First-principles data

Crystal, Symmetry, System, Method, Remark, Result
wurtzite ZnO with Li on 4.17% of the cation sites and Y on 4.17% of the cation sites, -, "stress-free, one quasi-random Zn44Li2Y2O48 cell, lowest unconstrained path found for polarization reversal in 48 formula units", r2SCAN+rVV10, not checked against measurements, energy barrier for polarization reversal 55.1 meV per formula unit
TiSi, Pnma, "I trapped at a vacancy of Si, I next to 7 Ti and 3 Si", r²SCAN, "rough, from a coarse k-mesh", relaxation volume 12.2 Å³
the reaction Rh(C2H4)2(Cp)* → Rh(C2H4)(Cp)* + C2H4* on Rh(211) precovered with 1.7 (Cp) per nm², -, 1.78 nm² cell, RPBE//rev-vdW-DF2, "the layer rearranges into a higher form than its reference, and a lower one may exist; the search may have missed a lower arrangement of the layer", ETS relative to the gas-phase reactant 0.91 eV
amorphous indium gallium zinc oxide with an atomic ratio of In:Ga:Zn = 2:1:3, -, "O atom (bonded to 1 In, 1 Ga and 2 Zn; 2.88 Å from the defect) at an O vacancy holding one H (charge -1; as H on metal; the missing O was bonded to 2 In and 1 Ga; nearest metals In at 1.9 Å, Ga at 1.9 Å, In at 2.4 Å, Zn at 2.6 Å and Zn at 3.3 Å)", LAK on r2SCAN geometries, "such values missed their lab check; a learned potential made the glass; it may ionize in a larger cell; metals trap two of the electrons, and in HSE06 such forms are almost never as stable as charge +1; the sign means little, as η is near 1", nuclear quadrupole coupling constant C_Q of ¹⁷O -2.42 MHz
"Cu in place of Ru at the RuAl(110) / TaN(0001) (WC-type, Ta-terminated) coincidence interface", -, "solute coverage 1 atom per 1.51 nm², 6:10 coincidence cell, 24.7° rotation, TaN strained 1.6% and -0.5%", r²SCAN, "this method missed its lab check; an idealized interface, with no sites tried inside the TaN; its electronic state is unsure; the host has moments that may be an artifact; the conductor would break within itself first", "Rice-Wang change in cleavage work per impurity atom (negative when embrittling), impurity left on the RuAl side of the cleaved interface -0.61 eV; change in ideal work of separation per unit area on solute segregation, solute remaining on the RuAl surface -0.06 J m⁻²"
the reaction Co(CO)4* → Co(CO)3* + CO* on Co/Si-terminated CoSi(100) precovered with 3.4 CO per nm², -, 1.17 nm² cell, harmonic transition-state theory on r2SCAN+rVV10//rev-vdW-DF2, "the same calculation in rev-vdW-DF2 missed its lab check on clean surfaces' barriers; only an estimate, as no saddle converged; the slab's lower magnetic state isn't used; may be too fast, as any rise to the separated fragments isn't counted", decadic logarithm of the reactive sticking coefficient at 300 °C in the absence of blocking by the layer 0.0
β-Ga2O3, -, "Sn on the Ga site complexed with Ca on the Ga site, charge +1, spin 1/2, on the Ga site with 6 O at a mean 2.00 Å and the Ga site with 6 O at a mean 2.00 Å, about C1 symmetry, nucleus: Ga with 6 O at 1.93 to 2.06 Å, 2.06 Å from the atom with the most spin", PBEsol on HSE06 geometries, the isotropic part lacks core polarization, "isotropic hf interaction constant a of ⁶⁹Ga -37.2 MHz; b(⁶⁹Ga) (axial hf term, A∥ = a + 2b) -0.30 MHz"
Ti5Si3, "P63/mcm, no. 193", "N at a vacancy of Si near Si on Ti's site, on one Ti 4d site", RPBE, not checked against measurements; probably only metastable against splitting into two defects, "formation energy relative to that of interstitial N next to a vacancy of Ti, vacancy on the 4d Ti site -0.36 eV"
MoN, "Pnma, no. 62", "Re on the Mo site, chemical potentials bounded by the elemental phases or spontaneous vacancy formation, competing compounds not considered", optB86b-vdW on r2SCAN geometries, "not checked against measurements; the perfect host can distort, which makes this less sure", "solution energy of Re under Mo-rich conditions, relative to bulk Re 1.37 eV; solution energy of Re under N-rich conditions, relative to bulk Re 0.29 eV"
wurtzite AlN, P63mc, "vanadium (V, which isn't a vacancy) on Al's site, net spin 2 μB at charge 0 and 3 μB at charge -1", HISS, such values missed their lab check, "vertical transition energy for radiative electron capture, initial charge state 0 0.73 eV; Franck-Condon photoionization energy for electron release from charge -1 2.51 eV; Eem for hole capture at q = -1 (vertical, if radiative) 4.11 eV; vertical excitation energy from the VBM to the defect level, initial charge state 0 5.89 eV"
hexagonal La2O3, P-3m1, "Fe on La's site, charge +1, spin 3, about Cs symmetry, nucleus: La with 7 O at 2.31 to 2.68 Å, 5.97 Å from the atom with the most spin", PBEsol on HSE06 geometries, not a gapped ground state in this method, net spin within the atom's Voronoi cell 0.011 electrons
polar orthorhombic (Pca21) ZrO2 with Sc on 12.5% of the cation sites and compensating vacancies on 3.12% of the O sites, -, "(001) film at 0% biaxial strain, one quasi-random Zr28Sc4O62 cell, uniform polarization reversal through the tetragonal structure", r2SCAN+rVV10, not checked against measurements, "energy barrier for polarization reversal 12.0 meV per formula unit; ΔE between final and initial polarization states, E_final − E_initial, with dopants kept on their original sites 6.2 meV per formula unit; spontaneous polarisation along c, taken as half the switched charge 40.1 μC cm⁻²"
single Pd adatom at a close-packed step of Cu(100), -, -, transition-state theory on RPBE with r2SCAN+rVV10's prefactor, the same calculation in r2SCAN+rVV10 missed its lab check on barriers, single-path rate of adatom descent at the step via the hopping mechanism at 25 °C 6.6e-05 s⁻¹; single-path rate of adatom descent at the step via the hopping mechanism at 100 °C 0.15 s⁻¹; single-path rate of adatom descent at the step via the hopping mechanism at 250 °C 1000 s⁻¹; single-path rate of adatom descent at the step via the hopping mechanism at 400 °C 130000 s⁻¹
Ca at the Σ9 (114)[1-10] symmetric tilt grain boundary in bcc Mo, -, one solute atom per 0.84 nm², RPBE, only its sign in r2SCAN was checked against measurements, "Rice-Wang strengthening energy per solute atom (positive = strengthening, negative = embrittling), solute in its most stable site on either fracture surface -1.80 eV"
α-SnO, -, Mn in an interstitial position, HSE, a lower state may be missing; a charge may not be stable; this method missed its lab check, highest stable charge state 2 e
peracetic acid oxidation of the Si–H bond of the Si model cluster SiH(SiH3)(OH)–H in aqueous solution, -, "reactants plus 3 explicit H2O, etchant conc. 1 M, multistep oxidative route", ωB97M-V/SMD//B3LYP-D4, "this method missed its lab check; in ωB97M-V/SMD it lies below a neighboring minimum, so is no barrier from that side", "ΔG‡(TS1) relative to separated reactants (Si–O formation + 2 H transfers, 25 °C) 67.2 kJ mol⁻¹"
"(0001)-oriented wurtzite-phase ZnO, surface-hydroxylated to 5.6 bridging OH groups/nm²", -, "surface O atom (bonded to H and Zn, and to In of the adsorbate; donating an H bond to O; 0.5 Å above the adsorbate-free surface's top heavy atom) beside the adsorbed product of the step O-InMe(dmp)* + H2O → O-In(OH)(dmp)* + CH4 (earlier: InMe2(dmp) binds at O-H and loses Me as CH4; dmp = 3-dimethylaminopropyl), areal coverage of 0.92 per square nanometer", r2SCAN ΔSCF on r2SCAN+rVV10 geometries, "its lab check passed, but had no case like this; the slab has an unscreened polarization field; the slab's own field lowers the top's lines by roughly 0.2 eV against the substrate's; the product may have lower forms", "EB(O 1s) (adsorbate-free surface E_vac = 0, calibrated to one experimental line) 534.06 eV; ΔEB(O 1s) relative to the substrate line 0.79 eV; initial-state contribution to the O 1s core-level shift relative to the substrate peak -0.09 eV"
"TiN(111), with a full layer of O in the places of the next N, and H on one O in three", -, "Cl atom (bonded to Ta; one of 4 alike) of intact adsorbed TaCl5, coverage 1.08 per nm²", PBEsol ΔSCF on r2SCAN+rVV10 geometries, "its lab check passed, but had no case like this; an idealized termination; a bond of the surface opens", "Cl 2p3/2 binding energy (referenced to the Fermi level, calibrated to one measured line) 198.89 eV"
an O vacancy with added H near the interface of monoclinic HfO2(001) on amorphous SiO2, -, 0.5 Å into the monoclinic HfO2 from interface 2, HSE, one site in one model; a metastable level; this method missed its lab check, Fermi level above the monoclinic HfO2 VBM at which charge states +1 and 0 have equal formation energy 4.61 eV; Fermi level above the monoclinic HfO2 VBM at which charge states 0 and -1 have equal formation energy 3.91 eV
self-standing CeO2(100) film of 6 cationic layers derived from the bulk Fm-3m fluorite structure, -, clean film held at -2% biaxial lattice strain, r2SCAN on r2SCAN+rVV10 geometries, not checked against measurements, "specific surface energy (mean of both faces, relative to the equally strained crystal) 1.67 J m⁻²; energy relative to the bulk cubic (fluorite, Fm-3m) phase without strain 542.6 meV per cation; energy of the equally strained crystal that it was cut from relative to the bulk cubic (fluorite, Fm-3m) phase without strain 51.9 meV per cation; abs. face-to-face vacuum-level offset 0.00 eV"
monoclinic ZrO2, P21/c, "Tc on Zr's site, charge 0, spin 3/2, about C1 symmetry, nucleus: Tc with 6 O at 1.94 to 2.16 Å, part of the defect and with the most spin", r2SCAN on HSE06 geometries, not checked against measurements, CQ(⁹⁹Tc) -11.6 MHz
am-SiO2 with a surface F concentration of 4.1 at./nm², -, "Cl atom (bonded to Zr; one of 4 alike) of intact adsorbed ZrCl4, areal coverage of 0.69 per square nanometer", PBEsol ΔSCF on r2SCAN+rVV10 geometries, "its lab check passed, but had no case like this; one small patch, and a learned potential made the glass; the surface is metastable, as it has a lower form", "EB(Cl 2p3/2) (adsorbate-free surface E_vac = 0, calibrated to one experimental line) 205.21 eV"
an O vacancy with added 2 F near the interface of amorphous Al2O3 on amorphous InGaZnO4, -, 0.7 Å into the amorphous InGaZnO4 from interface 2, TASK, one site in one model; a metastable level in HSE06; involves a charge at which the stack's own anions bond to each other; the same calculation in HSE06 missed its lab check, "E(+2/+1) − EV, with EV of amorphous InGaZnO4 0.11 eV"
an extra Ti atom in hydrogenated amorphous silicon nitride (SiN:H) with 20% H, -, mean over cells' lowest sites, r²SCAN, not checked against measurements; the glass is a bond-switching model; inside a band, E(+4/+3) - E_VBM -0.56 eV